DFT results

1. beta-gallium oxide, point defect Sr(Ga), on Ga bonded to 6 O at 2.00 Å on average, magnetization 2 μB per cell at charge +1 and 1 μB per cell at charge 0, not the lowest-energy form at charge 0: HSE06 hybrid DFT (remark: the same atoms are lower as another defect; the host also self-traps holes; such energies were too low in their lab check) vertical optical ionization energy, hole to the valence band, initial charge state +1 1.93 eV
2. monoclinic HfO2 (space group P21/c), N on O's site next to N on O's site, on the O site with 3 Hf neighbours at a mean 2.08 Å and the O site with 3 Hf neighbours at a mean 2.08 Å, net spin 1 μB at charge +3 and 2 μB at charge +2, in a metastable form at charge +3: r2SCAN meta-GGA (remark: it has rearranged away from the named sites; the spin is unsure; the host also self-traps holes; such energies were too low in their lab check) vertical optical ionization energy, hole to the valence band, initial charge state +3 2.42 eV
3. diamond cubic silicon (space group Fd-3m, cubic), Al(Si)-Al(Si), spin-polarized, total moment 1 μB at charge state -1 and 0 μB at charge state -2: DD-r2SCAN (remark: the pair isn't bound at some charges; such values missed their lab check) vertical photoionisation energy for electron release from charge state -2 0.28 eV, Eem^vert (h⁺ capture, initial q = -2) 0.87 eV
4. quartz (silica) (space group P3_221, trigonal), Zr(Si)-S(O), spin-polarized, total moment 1 μB at charge state -1 and 0 μB at charge state -2: DD-r2SCAN (remark: it has rearranged away from the named sites; a lower electronic state was found; such values missed their lab check) vertical photoionisation energy for electron release from charge state -2 3.97 eV, Eem^vert (h⁺ capture, initial q = -2) 6.61 eV
5. wurtzite BeO (space group P63mc), F on O's site, net spin 0 μB at charge +1 and 1 μB at charge 0: HSE06 hybrid DFT (remark: one charge is never the lowest (negative U); such energies were too low in their lab check) vertical photoionisation energy for electron release from charge state 0 4.01 eV, Eem^vert (h⁺ capture, initial q = 0) 5.55 eV
6. cubic Y2O3 (space group Ia-3), Si on Y's site, on the Y site with 6 O neighbours at a mean 2.28 Å, net spin 0 μB at charge +1 and 1 μB at charge 0: r2SCAN meta-GGA (remark: one charge is never the lowest (negative U); such energies were too low in their lab check) vertical photoionisation energy for electron release from charge state 0 1.62 eV
7. rutile titanium dioxide (space group P4_2/mnm, tetragonal), point defect F(O), spin-polarized, total moment 0 μB at charge state +1 and 1 μB at charge state 0: HISS (remark: depends on the cell's size; such values missed their lab check) vertical photoionisation energy for electron release from charge state 0 2.05 eV
8. wurtzite gallium nitride (space group P6_3mc, hexagonal), Vac(N)-Ge(Ga), N↑ − N↓ equivalent to 0 μB at q = +2 and 1 μB at q = +1, higher-lying local minimum at q = +1: r2SCAN meta-GGA (remark: the pair isn't bound at some charges; such energies were too low in their lab check) vertical photoionisation energy for electron release from charge state +1 1.47 eV, Eem^vert (h⁺ capture, initial q = +1) 0.90 eV, vertical optical ionization energy, hole to the valence band, initial charge state +2 2.33 eV
9. θ-alumina (space group C2/m, monoclinic), point defect Si(Al), on Al bonded to 4 O at 1.77 Å on average, magnetization 1 μB per cell at charge 0 and 0 μB per cell at charge -1: DD-r2SCAN (remark: one charge is never the lowest (negative U); a lower electronic state was found; such values missed their lab check) vertical photoionisation energy for electron release from charge state -1 3.18 eV, Eem^vert (h⁺ capture, initial q = -1) 5.47 eV
10. diamond-cubic germanium (space group Fd-3m, cubic), N(Ge)-C(Ge), spin-polarized, total moment 1 μB at charge state -2 and 0 μB at charge state -3: DD-r2SCAN (remark: it has rearranged away from the named sites; one charge is never the lowest (negative U); depends on the cell's size; such values missed their lab check) vertical photoionisation energy for electron release from charge state -3 0.19 eV, Eem^vert (h⁺ capture, initial q = -3) 0.52 eV, vertical optical ionization energy, hole to the valence band, initial charge state -2 0.70 eV
11. ordered Hf0.5Zr0.5O2 (space group Pc, monoclinic), H(i)-W(Hf), N↑ − N↓ equivalent to 1 μB at q = -2 and 0 μB at q = -3, higher-lying local minimum at q = -2: r2SCAN meta-GGA (remark: such energies were too low in their lab check) vertical photoionisation energy for electron release from charge state -3 1.33 eV
12. zinc-blende silicon carbide, point defect Ag(Si), spin-polarized, total moment 2 μB at charge state -1 and 1 μB at charge state -2: HSE06 hybrid DFT (remark: the spin is unsure; such energies were too low in their lab check) vertical photoionisation energy for electron release from charge state -2 0.42 eV, Eem^vert (h⁺ capture, initial q = -2) 1.80 eV
13. InGaZnO4 (space group P2/m), N on O's site next to a vacancy of Zn, with its cations ordered, on the O site with 2 Ga + 2 Zn neighbours at a mean 1.99 Å, net spin 2 μB at charge +1 and 1 μB at charge 0: HISS (remark: one charge is never the lowest (negative U); such values missed their lab check) vertical photoionisation energy for electron release from charge state 0 2.68 eV, Eem^vert (h⁺ capture, initial q = 0) 1.36 eV
14. bixbyite In2O3 (space group Ia-3), As on O's site, net spin 0 μB at charge +3 and 1 μB at charge +2, in a metastable form at charge +3: HISS (remark: it has rearranged away from the named sites; a lower electronic state was found; one charge is never the lowest (negative U); such values missed their lab check) vertical photoionisation energy for electron release from charge state +2 3.45 eV
15. β-silicon nitride (space group P6_3/m, hexagonal), point defect Tc(Si), spin-polarized, total moment 2 μB at charge state -5 and 1 μB at charge state -6: r2SCAN meta-GGA (remark: an unsure charge correction; such energies were too low in their lab check) vertical photoionisation energy for electron release from charge state -6 0.82 eV, Eem^vert (h⁺ capture, initial q = -6) 4.17 eV
16. tetragonal strontium titanate (space group I4/mcm, tetragonal), point defect Au(Ti), spin-polarized, total moment 0 μB at charge state -1 and 1 μB at charge state -2: r2SCAN meta-GGA (remark: one charge is never the lowest (negative U); depends on the cell's size; may include a distortion of the host itself; such energies were too low in their lab check) vertical photoionisation energy for electron release from charge state -2 1.39 eV, Eem^vert (h⁺ capture, initial q = -2) 0.91 eV